Formula; Case; Method; Remark; tr(ε∞)/3
polar orthorhombic ZrO₂ whose cation sites are 6.25% Y and 6.25% Ga, with 3.12% of the O sites vacant to compensate; zero stress, one Zr₂₈Y₂Ga₂O₆₂ special quasirandom structure (SQS); PBEsol; not checked against measurements; 5.33
P42/nmc tetragonal HfO₂:N (3.12% of anion sites) with charge-compensating V_O (1.56% of O sites); fully relaxed Hf₃₂O₆₁N₂ supercell; PBEsol; "not checked against measurements; the tetragonal cell is distorted, and is tetragonal only on average; the atoms moved further after the cell was relaxed, which leaves some stress"; 5.26
Al-doped tetragonal (P42/nmc) HfO₂ with Al on 6.25% of cation sites and compensating vacancies on 1.56% of O sites; Hf₃₀Al₂O₆₃ SQS supercell, one configuration, matched to the polar phase's (001) plane at -1% biaxial strain, own lowest-energy orientation; r2SCAN; "not checked against measurements; the tetragonal cell is distorted, and is tetragonal only on average"; 4.60
tetragonal (P42/nmc) ZrO2 with Ca on 9.38% of the cation sites and compensating vacancies on 4.69% of the O sites; stress-free, one quasi-random Zr29Ca3O61 cell; LDA; not checked against measurements; 5.35
HfO₂ (polar orthorhombic, No. 29) doped with In and Ta on 6.25% and 6.25% of the cation sites respectively; zero stress, one Hf₂₈In₂Ta₂O₆₄ special quasirandom structure (SQS); r2SCAN+rVV10; not checked against measurements; 4.78
Ba-doped m-Hf₀.₂₅Zr₀.₇₅O₂ (P21/c), 6.25 cat% Ba, with 3.12% compensating O vacancies; zero stress, one Zr₂₃Hf₇Ba₂O₆₂ special quasirandom structure (SQS); HSE06; not checked against measurements; 4.41
yttrium-doped tetragonal ZrO₂ (P42/nmc), 6.25% of cation sites, with O vacancies on 1.56% (compensating) plus 3.12% (uncompensated) of O sites; zero stress, one Zr₃₀Y₂O₆₁ special quasirandom structure (SQS); r2SCAN+rVV10; not checked against measurements; 5.46
tetragonal Hf₀.₅Zr₀.₅O₂ (P42/nmc) whose O sites are 1.56% vacant, uncompensated; Hf₁₆Zr₁₆O₆₃ SQS supercell, one configuration, matched to the polar phase's (001) plane at 0% biaxial strain, own lowest-energy orientation; r2SCAN+rVV10; not checked against measurements; 5.09
(Gd,Ti):ZrO₂, tetragonal P42/nmc, 6.25% Gd plus 3.12% Ti cation-site substitution with compensating vacancies on 1.56% of O sites; zero stress, one Zr₂₉Gd₂TiO₆₃ special quasirandom structure (SQS); HSE06; not checked against measurements; 4.70
tetragonal P42/nmc HfO₂ with La and Ta substituting 6.25% and 6.25% of the cations, respectively; zero stress, one Hf₂₈La₂Ta₂O₆₄ special quasirandom structure (SQS); LDA; "not checked against measurements; the tetragonal cell is distorted, and is tetragonal only on average"; 5.23
(La,Gd):HfO₂, tetragonal P42/nmc, 3.12% La plus 3.12% Gd cation-site substitution with compensating vacancies on 1.56% of O sites; zero stress, one Hf₃₀LaGdO₆₃ special quasirandom structure (SQS); LDA; "not checked against measurements; the tetragonal cell is distorted, and is tetragonal only on average"; 5.15
HfO₂ (polar orthorhombic, No. 29) doped with Y and Ta on 6.25% and 6.25% of the cation sites respectively; zero stress, one Hf₂₈Y₂Ta₂O₆₄ special quasirandom structure (SQS); PBEsol; not checked against measurements; 5.17
vacancy-compensated monoclinic P21/c ZrO₂ (6.25 cation% La, 1.56% of O sites vacant) with the dopants in successively filled adjacent cation layers perpendicular to [010] of the polar phase; fully relaxed Zr₃₀La₂O₆₃ supercell; r2SCAN; not checked against measurements; 4.83
polar orthorhombic (Pca21) Hf0.5Zr0.5O2 with In on 12.5% of the cation sites and Nb on 12.5% of the cation sites; stress-free, one quasi-random Hf12Zr12In4Nb4O64 cell; r2SCAN; not checked against measurements; 5.02
lanthanum and tungsten co-doped ZrO₂, monoclinic P21/c polymorph, 6.25% and 3.12% of cation sites respectively; zero stress, one Zr₂₉La₂WO₆₄ special quasirandom structure (SQS); HSE06; not checked against measurements; 4.51
tetragonal (P42/nmc) HfO2 with Gd on 12.5% of the cation sites, Ti on 6.25% of the cation sites and compensating vacancies on 3.12% of the O sites; stress-free, one quasi-random Hf26Gd4Ti2O62 cell; PBEsol; "not checked against measurements; the tetragonal cell is distorted, and is tetragonal only on average; nearer to cubic than to tetragonal"; 5.15
germanium-doped tetragonal-phase Hf₀.₅Zr₀.₅O₂ (P42/nmc), doping level 6.25% of cation sites; Hf₁₅Zr₁₅Ge₂O₆₄ SQS supercell, one configuration, matched to the polar phase's (111) plane at +3% biaxial strain, own lowest-energy orientation; r2SCAN+rVV10; "not checked against measurements; the tetragonal cell is distorted, and is tetragonal only on average"; 4.80
monoclinic (P21/c) ZrO₂ with La on 12.5% and Ti on 6.25% of cation sites and compensating vacancies on 3.12% of O sites; zero stress, one Zr₂₆La₄Ti₂O₆₂ special quasirandom structure (SQS); LDA; not checked against measurements; 5.32
P42/nmc tetragonal HfO₂:(Y,F), Y on 12.5% of cation sites, F on 6.25% of anion sites; zero stress, one Hf₂₈Y₄O₆₀F₄ special quasirandom structure (SQS); r2SCAN; "not checked against measurements; the tetragonal cell is distorted, and is tetragonal only on average"; 4.48
polar orthorhombic ZrO₂ (space group 29) with cation-site Mg at 9.38% and compensating O vacancies on 4.69% of the O sublattice; zero stress, one Zr₂₉Mg₃O₆₁ special quasirandom structure (SQS); PBEsol; "not checked against measurements; a more distorted form of the stress-free polar phase is lower"; 5.25
Pca2₁ HfO₂ with Zr on 75% of cation sites, the dopants filling neighbouring cation planes one after another along b; fully relaxed Zr₂₄Hf₈O₆₄ supercell; r2SCAN+rVV10; not checked against measurements; 4.98
HfO₂ (polar orthorhombic, No. 29) doped with Y and Nb on 3.12% and 3.12% of the cation sites respectively; zero stress, one Hf₃₀YNbO₆₄ special quasirandom structure (SQS); PBEsol; not checked against measurements; 5.18
(Gd,Sc):Hf₀.₅Zr₀.₅O₂, tetragonal P42/nmc, 3.12% Gd plus 3.12% Sc cation-site substitution with compensating vacancies on 1.56% of O sites; zero stress, one Hf₁₅Zr₁₅GdScO₆₃ special quasirandom structure (SQS); r2SCAN; "not checked against measurements; the tetragonal cell is distorted, and is tetragonal only on average"; 4.80
Hf₀.₅Zr₀.₅O₂ (polar orthorhombic, No. 29) doped with Lu and Ta on 3.12% and 3.12% of the cation sites respectively; zero stress, one Hf₁₅Zr₁₅LuTaO₆₄ special quasirandom structure (SQS); LDA; not checked against measurements; 5.34
ZrO₂ (polar orthorhombic, No. 29) doped with Sr and Mo on 3.12% and 3.12% of the cation sites respectively; zero stress, one Zr₃₀SrMoO₆₄ special quasirandom structure (SQS); r2SCAN+rVV10; not checked against measurements; 5.13
tetragonal P42/nmc HfO₂ with Sc and W substituting 6.25% and 3.12% of the cations, respectively; zero stress, one Hf₂₉Sc₂WO₆₄ special quasirandom structure (SQS); HSE06; "not checked against measurements; the tetragonal cell is distorted, and is tetragonal only on average"; 4.43
tetragonal (P42/nmc) ZrO2 with Nb on 12.5% of the cation sites and N on 6.25% of the anion sites; stress-free, one quasi-random Zr28Nb4O60N4 cell; HSE06; "not checked against measurements; the tetragonal cell is distorted, and is tetragonal only on average"; 5.02
polar orthorhombic (Pca21) HfO2; stress-free; LDA; not checked against measurements; 5.16
monoclinic (P21/c) HfO2 with Al on 12.5% of the cation sites, Ti on 6.25% of the cation sites and compensating vacancies on 3.12% of the O sites; stress-free, one quasi-random Hf26Al4Ti2O62 cell; r2SCAN; not checked against measurements; 4.46
polar orthorhombic HfO₂ whose cation sites are 12.5% Al and 6.25% Ge, with 3.12% of the O sites vacant to compensate; zero stress, one Hf₂₆Al₄Ge₂O₆₂ special quasirandom structure (SQS); LDA; "not checked against measurements; the polar phase is strongly distorted"; 4.90
polar orthorhombic (Pca21) HfO2 with Ba on 9.38% of the cation sites and compensating vacancies on 4.69% of the O sites; stress-free, one quasi-random Hf29Ba3O61 cell; r2SCAN+rVV10; "not checked against measurements; a more distorted form of the stress-free polar phase is lower"; 4.67
monoclinic (P21/c) ZrO2 with Ti on 25% of the cation sites; stress-free, one quasi-random Zr24Ti8O64 cell; LDA; not checked against measurements; 5.81